Computed values

Compound & Space group & Method & Incompressibility K [GPa] \\
\hline
potassium sodium indium antimonide (K2NaInSb2) & Cmce, no. 64 & r2SCAN+rVV10 & 22.8 \\